First-principles data

| Compound | Case | Functional | Remark | Transition level above valence band of Si (0/-1) [eV] |
|---|---|---|---|---|
| SiO2 on Si(001) under 1.5% biaxial compression | Si dangling bond (backed by three Si, a model of the Pb1 centre) near the interface, Si side of interface 1, d = 1.0 Å | TASK | one site in one model; the same calculation in HSE06 failed its lab check | 0.75 |